First-principles data

Formula; Symmetry; Functional; Formation energy from the elements [eV/atom]
Li2Cd5O5; Amm2; r2SCAN meta-GGA; -1.26